Calculated properties

amorphous InGaZnO4 of low density (5.24 g/cm³), O atom (bonded to 1 In, 1 Ga and 1 Zn at 1.77 to 2.09 Å), defect-free, quenched sample 2 by r2SCAN with semicore states (remark: such values missed their lab check; a learned potential made the glass) => C_Q(¹⁷O) 4.39 MHz